1. cubic intermetallic Fe6PtNi in Fm-3m: EAM (force field) bulk modulus B0 140 GPa
2. rhombohedral Zn2Hg2SSe3 in R3m: PET-OMat-S (machine-learned potential) bulk modulus B0 49 GPa
3. orthorhombic intermetallic NiAg5 in Cmmm: SevenNet-l3i5 (machine-learned potential) bulk modulus B0 114 GPa
4. cubic ordered Zn0.25Mg0.75S in P-43m: r2SCAN bulk modulus B0 29 GPa
5. rhombohedral intermetallic WPt2Al4 in R-3m: r2SCAN bulk modulus B0 173 GPa
6. In2Zn2O5 in P-3m1, on the lattice of Sc2Zn2O5: rev-vdW-DF2 bulk modulus B0 114 GPa
7. orthorhombic TlOCl in Pmmn: LDA bulk modulus B0 38 GPa
8. BiBr2I in C2/m: MACE-MPA-0+D3(BJ) (machine-learned potential) bulk modulus B0 9 GPa
9. AgCo3Al4 in P4/mmm: r2SCAN bulk modulus B0 158 GPa
10. orthorhombic hafnium tungsten vanadium silicide (HfWV2Si4) in Pmm2: r2SCAN bulk modulus B0 172 GPa
11. tetragonal strontium cobalt platinum silicide (Sr2CoPt3Si4) in P-4m2: PBEsol bulk modulus B0 124 GPa
12. rhombohedral niobium chromium germanide (Nb3Cr3Ge2) in R32: PET-OMat-S (machine-learned potential) bulk modulus B0 185 GPa
13. tetragonal Sr2BaPBi in P4/mmm: PET-MAD-S 1.6 (machine-learned potential) bulk modulus B0 29 GPa
14. BaTaO3 in Pm-3m: LDA bulk modulus B0 212 GPa
15. rhombohedral intermetallic Lu4AuCu2Ga in R-3m, constrained to the Sc4AuCu2Ga lattice: r2SCAN bulk modulus B0 141 GPa
16. orthorhombic intermetallic MnAu5 in Pmmn: SevenNet-0 (machine-learned potential) bulk modulus B0 118 GPa
17. tetragonal intermetallic MoPd4 in I4/m: MEAM (force field) bulk modulus B0 214 GPa
18. rhombohedral HfZr3S6Se2 in R-3m, constrained to the TiZr3S6Se2 lattice: PBEsol bulk modulus B0 49 GPa
19. rhombohedral Hg4ZnSe2Te3 in R3m: Stillinger-Weber (force field) bulk modulus B0 48 GPa
20. Ba4SiCl4 in C2/m: PET-MAD-S 1.6 (machine-learned potential) bulk modulus B0 18 GPa
21. CaLa2O4 in Fd-3m: MACE-MPA-0+D3(BJ) (machine-learned potential) bulk modulus B0 90 GPa
22. rhombohedral intermetallic Y4Ag2InGa in R-3m: PET-OMat-S (machine-learned potential) bulk modulus B0 62 GPa
23. tetragonal SrLiSeF in P4/nmm: PET-MAD-S 1.6 (machine-learned potential) bulk modulus B0 45 GPa
24. monoclinic BaTeH6 in C2: PET-MAD-S 1.6 (machine-learned potential) bulk modulus B0 19 GPa
25. orthorhombic intermetallic Nb3Ru5Ir4 in Pmmm: MACE-MPA-0 (machine-learned potential) bulk modulus B0 309 GPa
26. rhombohedral tantalum carbide (Ta4C3) in R-3m, constrained to the Hf4C3 lattice: r2SCAN bulk modulus B0 138 GPa
27. ZrCu3S4 in P-43m, on the lattice of ZrAg3S4: PBEsol bulk modulus B0 11 GPa
28. rhombohedral lanthanum ruthenium boride (LaRu12B6) in R-3m: PBEsol bulk modulus B0 268 GPa
29. tetragonal ordered Sr0.75Ca0.25S in P4/mmm: PET-OMat-S+D3(BJ) (machine-learned potential) bulk modulus B0 53 GPa
30. trigonal francium copper sulfide (FrCu3S2) in P-3m1: PET-MAD-S 1.6+D3(BJ) (machine-learned potential) (remark: doubtful: it relaxed to a cell whose proportions differ from the given one's by over 8%) bulk modulus B0 16 GPa
31. cubic intermetallic NbMnRhAl in F-43m: MACE-MPA-0 (machine-learned potential) bulk modulus B0 175 GPa
32. tetragonal Mn2GeSe4 in I-42m: PBEsol bulk modulus B0 28 GPa